Calculated properties

Crystal & Symmetry & System & Theory & Remark & Classical capture barrier from the configuration-coordinate curves (electron capture at charge 0) [eV] \\
\hline
diamond cubic Si & Fd$\bar{3}$m, no. 227 & defect pair of substitutional Al and substitutional Al, net spin 0 μB at charge 0 and 1 μB at charge -1 & HISS & from an extrapolated curve; such barriers missed their lab check, and real ones can be far lower & 0.07 \\